DFT results

Compound  System  Functional  Remark  Result
a-InGaZnO4  In atom (bonded to 6 O; 3.91 Å from the defect) at interstitial H (charge +1; as a hydroxyl; nearest metals Zn at 2.4 Å, Zn at 2.5 Å, Zn at 2.6 Å, In at 2.7 Å and Zn at 2.9 Å)  LAK on r2SCAN geometries  such values missed their lab check, which had only other elements; a learned potential made the glass; includes a lasting rearrangement of the glass  indium-115 quadrupolar coupling C_Q -168 MHz
amorphous In2O3  In atom (bonded to 6 O; 2.84 Å from the defect) at interstitial H (charge -1; as a hydroxyl; nearest metals In at 2.6 Å, In at 2.7 Å, In at 2.8 Å, In at 2.8 Å and In at 3.1 Å)  r2SCAN  such values missed their lab check, which had only other elements; a learned potential made the glass; it may ionize in a larger cell; metals trap two of the electrons, and in HSE06 such forms are almost never as stable as charge +1; includes a lasting rearrangement of the glass  indium-115 quadrupolar coupling C_Q -186 MHz; electric-field-gradient (EFG) asymmetry η 0.40
amorphous In-Ga-Zn oxide (In:Ga:Zn = 2:1:1)  In atom (bonded to 6 O; 3.93 Å from the defect) at an O vacancy (charge 0; the missing O was bonded to 2 In and 2 Zn; nearest metals Zn at 1.6 Å, In at 1.9 Å, In at 2.2 Å, Zn at 2.4 Å and In at 3.5 Å)  r2SCAN  such values missed their lab check, which had only other elements; a learned potential made the glass  indium-115 quadrupolar coupling C_Q 170 MHz; electric-field-gradient (EFG) asymmetry η 0.79
amorphous phase of In-Ga-Zn-O with 4:2:3 cation stoichiometry  In atom (bonded to 5 O at 2.04 to 2.17 Å), defect-free, quenched sample 6  HSE06 on r2SCAN geometries  such values missed their lab check, which had only other elements; a learned potential made the glass  indium-115 quadrupolar coupling C_Q -129 MHz